Calculated properties

- HfTaSe3Te in Pm, no. 6, Y_Hf center (next to 6 Se), 12.5% Y doping: r2SCAN+D3(BJ) ⟨dNN⟩ (dopant site, 6-fold coordination) 2.792 Å
- Ni4SiGe3 in Pm, no. 6, Al_Ge center (site 3 of 3), 16.7% Al doping: GGA-PBE ⟨dNN⟩ (dopant site, 6-fold coordination) 2.453 Å, relative change in volume per atom -0.526 %
- CuCrS2 (copper chromium disulfide) in R3m, no. 160, Cl_S center (6-fold site), 1/14 substitution: GGA-PBE ⟨dNN⟩ (dopant site, 6-fold coordination) 2.819 Å, relative change in volume per atom 1.379 %
- W6MoN7 in P-6m2, no. 187, Cl_N center (site 2 of 4), 14.3% Cl doping: r²SCAN ⟨dNN⟩ (dopant site, 6-fold coordination) 2.693 Å, relative change in volume per atom 9.291 %
- Mo4Cr4CN7 in P3m1, no. 156, In_Cr center (site 4 of 4), 25% In doping: GGA-PBE (remark: doubtful) ⟨dNN⟩ (dopant site, 6-fold coordination) 2.649 Å, relative change in volume per atom 10.52 %
- Na2Ti2Sb2O in I4/mmm, no. 139, Mg_Na center, 10% Mg doping: GGA-PBEsol (remark: doubtful: the result may have an error that comes from the set-up or the analysis) ⟨dNN⟩ (dopant site, 6-fold coordination) 2.864 Å
- beta-tin Si in I41/amd, Ga substituting for Si, 1 in 32: GGA-PBEsol (remark: doubtful) ⟨dNN⟩ (dopant site, 6-fold coordination) 2.624 Å
- MoN (molybdenum mononitride) in P63/mmc, no. 194, Sn_Mo center (site 2 of 2), 25% Sn doping: GGA-PBE ⟨dNN⟩ (dopant site, 6-fold coordination) 2.701 Å, relative change in volume per atom 14.95 %
- AlSc2N3 in I4/mmm, no. 139, Se_N center (next to 1 Al and 5 Sc), 16.7% Se doping: GGA-PBE ⟨dNN⟩ (dopant site, 6-fold coordination) 2.753 Å, relative change in volume per atom 33.91 %
- alpha-RbAlF4 in P4/mbm, Cd substituting for Al, 1 in 4: GGA-PBE ⟨dNN⟩ (dopant site, 6-fold coordination) 2.179 Å, relative change in volume per atom 8.269 %
- rutile GeO2 in P42/mnm, Sb substituting for Ge, 1 in 8: GGA-PBEsol (remark: doubtful) ⟨dNN⟩ (dopant site, 6-fold coordination) 2.006 Å
- Bi2RuFeO6 in R3, no. 146, Si_Bi center (site 2 of 2), 1/6 substitution: GGA-PBE (remark: not the ground state; doubtful) ⟨dNN⟩ (dopant site, 6-fold coordination) 1.880 Å, relative change in volume per atom -3.158 %
- Mg4Zn3O7 in R-3m, no. 166, Al_Zn center (site 2 of 2), 16.7% Al doping: GGA-PBE ⟨dNN⟩ (dopant site, 6-fold coordination) 1.983 Å, relative change in volume per atom 1.938 %
- KMg3ZnAsO3 in Amm2, no. 38, S_As center, 1/4 substitution: GGA-PBE ⟨dNN⟩ (dopant site, 6-fold coordination) 2.902 Å, relative change in volume per atom 3.774 %
- Zr2TiN3 in P-3m1, F substituting for N (next to 3 Ti and 3 Zr), 16.7% F: GGA-PBEsol ⟨dNN⟩ (dopant site, 6-fold coordination) 2.503 Å
- MoRuN2 in P63/mmc, no. 194, Sn_Mo center, 25% Sn doping: GGA-PBE ⟨dNN⟩ (dopant site, 6-fold coordination) 2.708 Å, relative change in volume per atom 8.171 %